Computed values

SiO2(101) (α-cristobalite, 4.9 single silanols/nm²), band of the O-H stretch of hydrogen-bonded OH bonded to Si (the higher in wavenumber of 2 such; one mode per cell) at the reacting site before the step Sn-O-H* + HfCl4 → Sn-O-HfCl3* + HCl (earlier: SnCl4 binds at O-H and loses Cl as HCl, then H2O replaces the grafted group's Cl with OH, releasing HCl (three times)), lateral cell size 1.6 nm²
functional: PBEsol
mean bond distance of the stretching bonds: 0.998 Å